DFT results

Nb2PtNi in I4/mmm, neutral niobium-on-nickel antisite defect (Nb_Ni), supercell size: 36 atoms
functional: r²SCAN+rVV10
DOS within ~0.4 eV of EF: 0.727 states/eV per atom

potassium manganese trichloride (KMnCl3) in I4/mcm, sulfur incorporated on the chlorine sublattice (S_Cl) (2-fold site), 1 out of 24
functional: r²SCAN+rVV10
substitutional energy: 2.74 eV

(101) Hf5AlPb2 surface in I4/mcm, 12.3 Å thick
functional: HSE06 hybrid DFT
DOS within ~0.2 eV of EF: 0.635 states/eV per atom

α-cristobalite BeF2 in P41212, (001) surface, 8.3 Å film
functional: GGA-PBEsol
surface energy per unit area: 0.75 J/m^2